Computed values

When h-RuZrP(10-10) surface in P-62m (11.1 Å film) is calculated with PBEsol, the surface energy is 2.58 J/m².